Computed values

Task: estimate the PET-OMat-S (machine-learned potential) result for a (001) slab of orthorhombic Mn6FeCo5 (Immm) (11.9 Å film).
Answer: surface energy σ 2.38 J/m^2

Task: estimate the hybrid DFT (HSE06) result for a (110) slab of monoclinic K3Sb2 (C2/c) (19.3 Å film) (remark: doubtful: it includes the strain energy of another functional's geometry).
Answer: surface energy σ 0.12 J/m^2

Task: estimate the PBEsol+D3 result for the (001) surface of Au4Ag3In2 (C2/m) (8.4 Å film) (remark: doubtful: it includes the strain energy of another functional's geometry).
Answer: surface energy σ 1.69 J/m^2

Q: What does rev-vdW-DF2 give for the (110) surface of Pb5S3Se2 (I4/mmm) (6.0 Å film) (remark: doubtful: it includes the strain energy of another functional's geometry)?
A: The surface energy σ is 0.30 J/m^2.

Q: What does hybrid DFT (HSE06) give for the (100) surface of HfNiSi3 (Cmmm) (7.7 Å film) (remark: doubtful: it includes the strain energy of another functional's geometry)?
A: The surface energy σ is 1.50 J/m^2.

Q: What does r2SCAN+rVV10 give for a (010) slab of monoclinic SrN (C2/m) (9.3 Å film)?
A: The surface energy σ is 0.96 J/m^2.

Q: What does DFT (r2SCAN) give for a (110) slab of monoclinic Mg2PdAu8 (C2/m) (3.9 Å film) (remark: doubtful: the cells may differ in a second way, such as a distortion that only some of them made, so their differences needn't come from the stated change)?
A: The surface energy σ is 1.15 J/m^2.

Q: What does r2SCAN+SOC give for the (101) surface of PdSe (P42/mmc) (9.5 Å film) (remark: doubtful: it includes the strain energy of another functional's geometry)?
A: The surface energy σ is 0.59 J/m^2.

Q: What does MACE-MPA-0 (machine-learned potential) give for a (100) slab of tetragonal CaNiCN (P4/nmm) (10.3 Å film)?
A: The surface energy σ is 1.08 J/m^2.

Q: What does HSE12s give for a (100) slab of orthorhombic MgZn3O4 (Cmcm) (7.8 Å film) (remark: doubtful: it includes the strain energy of another functional's geometry)?
A: The surface energy σ is 3.34 J/m^2.

Q: What does TPSS give for a (100) slab of monoclinic Al6AsSb5 (C2) (6.4 Å film) (remark: doubtful: it includes the strain energy of another functional's geometry)?
A: The surface energy σ is 0.59 J/m^2.

Task: estimate the DFT (r2SCAN) result for the (101) surface of CaCu4Zn2 (I4/mmm) (11.7 Å film).
Answer: surface energy σ 1.36 J/m^2

Q: What does DFT-PBEsol give for a (100) slab of tetragonal YCo2P2 (P4/nmm) (5.8 Å film)?
A: The surface energy σ is 1.76 J/m^2.

Q: What does DFT (r2SCAN) give for the (001) surface of TiAl (I41/amd) (10.9 Å film)?
A: The surface energy σ is 1.76 J/m^2.

Q: What does DFT-PBEsol give for a (10-10) slab of hexagonal CsH (P6_3/mmc) (7.4 Å film)?
A: The surface energy σ is 0.18 J/m^2.

Task: estimate the hybrid DFT (HSE06) result for a (001) slab of orthorhombic VAlF5 (Immm) (7.6 Å film).
Answer: surface energy σ 0.94 J/m^2